MACE-MPA-0 (machine-learned potential) gives ordered MnS₀.₅Te₀.₂₅Se₀.₂₅ (P6̄m2, hexagonal) (remark: not the ground state) a bulk modulus B of 37 GPa.